Calculated properties

When an O atom (bonded to 2 In and 1 Ga; 3.59 Å from the defect) at interstitial H (charge -1; as a hydroxyl; nearest metals Ga at 2.3 Å, Ga at 2.5 Å, Ga at 2.6 Å, Zn at 2.6 Å and In at 2.6 Å) in amorphous indium gallium zinc oxide with an atomic ratio of In:Ga:Zn = 2:1:2 is calculated with r²SCAN (remark: such values missed their lab check; a learned potential made the glass; metals trap two of the electrons, and in HSE06 such forms are almost never as stable as charge +1; includes a lasting rearrangement of the glass), the quadrupole coupling C_Q of ¹⁷O is 6.01 MHz and the field-gradient asymmetry η is 0.18.
When an O atom (bonded to 3 In; to 4 In without the defect; 3.37 Å from the defect) at an O vacancy (charge 0; the missing O was bonded to 4 In; nearest metals In at 2.0 Å, In at 2.2 Å, In at 2.5 Å, In at 2.5 Å and In at 3.4 Å) in amorphous In2O3 is calculated with r²SCAN (remark: such values missed their lab check; a learned potential made the glass; it may ionize in a larger cell), the quadrupole coupling C_Q of ¹⁷O is 5.19 MHz and the field-gradient asymmetry η is 0.33.
When an O atom (bonded to 2 In and 1 Ga at 1.87 to 2.19 Å) in amorphous In-Ga oxide (In:Ga = 2:1) (defect-free, quenched sample 5) is calculated with r²SCAN (remark: such values missed their lab check; a learned potential made the glass), the quadrupole coupling C_Q of ¹⁷O is 4.45 MHz and the field-gradient asymmetry η is 0.51.
When an O atom (bonded to 1 In, 1 Ga and 1 Zn; 3.85 Å from the defect) at interstitial H (charge +1; as a hydroxyl; nearest metals In at 2.6 Å, Zn at 2.7 Å, In at 2.8 Å, Zn at 2.9 Å and In at 3.0 Å) in amorphous In-Ga-Zn oxide (In:Ga:Zn = 1:2:1) is calculated with LAK on r2SCAN geometries (remark: such values missed their lab check; a learned potential made the glass), the quadrupole coupling C_Q of ¹⁷O is 4.34 MHz.